formula	space group	functional	result
Ag2PbNpCl8	#2	r2SCAN+U	Np magnetic moment 2.88 Bohr magnetons
PuBr3·6H2O	#13	r2SCAN+rVV10	Pu magnetic moment 4.50 Bohr magnetons
Hf4CoCu	#123	r2SCAN	Co magnetic moment 1.46 Bohr magnetons
EuRe2O8	#164	r2SCAN+rVV10	Eu magnetic moment 6.54 Bohr magnetons; Re magnetic moment 0.05 Bohr magnetons
TlAgCoBr4	#82	r2SCAN+U+rVV10	Co magnetic moment 2.62 Bohr magnetons; Br magnetic moment 0.04 Bohr magnetons
BaCuV2O7	#62	r2SCAN+U	Cu magnetic moment 0.73 Bohr magnetons
Ni6RuPt	P4/mmm	r2SCAN	Ru magnetic moment 1.65 Bohr magnetons; Pt magnetic moment 0.29 Bohr magnetons
Mo3CrB4	#38	r2SCAN	Cr magnetic moment 1.80 Bohr magnetons
SrMo(BO3)2	#148	r2SCAN+U	Mo magnetic moment 1.18 Bohr magnetons
MnNi3Cu	#5	r2SCAN	Mn magnetic moment 3.61 Bohr magnetons
Ba2ZrVS6	#225	r2SCAN	V magnetic moment 1.08 Bohr magnetons; S magnetic moment -0.04 Bohr magnetons
AmOCl	#129	r2SCAN	Am magnetic moment 5.44 Bohr magnetons; O magnetic moment -0.07 Bohr magnetons
TlHgVCl4	#11	r2SCAN+U+rVV10	V magnetic moment 1.66 Bohr magnetons
CeGdCu2O2Se2	#99	r2SCAN	Ce magnetic moment -0.92 Bohr magnetons; Gd magnetic moment 6.84 Bohr magnetons
NiTeSe4	#12	r2SCAN+rVV10	Ni magnetic moment 0.30 Bohr magnetons
AcScPuO6	#163	r2SCAN	Pu magnetic moment 2.04 Bohr magnetons; O magnetic moment -0.07 Bohr magnetons
TlCuPuS3	#63	r2SCAN	Cu magnetic moment -0.11 Bohr magnetons; Pu magnetic moment 4.13 Bohr magnetons
Ra2PtPuO6	#225	r2SCAN+U	Pu magnetic moment 3.50 Bohr magnetons
W4Cr2Al3C3	C2/c	r2SCAN	Cr magnetic moment 2.10 Bohr magnetons
Cs2CuPdCl6	#139	r2SCAN+rVV10	Pd magnetic moment 0.38 Bohr magnetons
AgCu2SnF8	#12	r2SCAN+U	Cu magnetic moment 0.42 Bohr magnetons
BaMg2NiGa	#123	r2SCAN	Ba magnetic moment 0.16 Bohr magnetons; Ni magnetic moment 0.22 Bohr magnetons
ZrTaC	#156	r2SCAN	Zr magnetic moment 0.10 Bohr magnetons; Ta magnetic moment 0.08 Bohr magnetons
Ti6TaIn	#166	r2SCAN	Ta magnetic moment -0.50 Bohr magnetons; In magnetic moment -0.08 Bohr magnetons
Ge2VBr6	#12	r2SCAN+U+rVV10	V magnetic moment 2.59 Bohr magnetons
Fr2RbRuF6	#225	r2SCAN	Ru magnetic moment 0.64 Bohr magnetons
Cs2RbZnF6	Fm-3m	r2SCAN	Zn magnetic moment 0.27 Bohr magnetons; F magnetic moment 0.12 Bohr magnetons
Cs2RhSe2	#71	r2SCAN+rVV10	Rh magnetic moment 0.64 Bohr magnetons; Se magnetic moment 0.08 Bohr magnetons
Fe2CoAl	#71	r2SCAN	Fe magnetic moment 2.70 Bohr magnetons; Co magnetic moment 1.55 Bohr magnetons; Al magnetic moment -0.11 Bohr magnetons
Ti5TaSn2	P-4m2	r2SCAN	Ta magnetic moment -0.09 Bohr magnetons
Ba2PuTiO6	Fm-3m	r2SCAN+U	Pu magnetic moment 3.53 Bohr magnetons
Y4Pt	#122	r2SCAN	Y magnetic moment 0.08 Bohr magnetons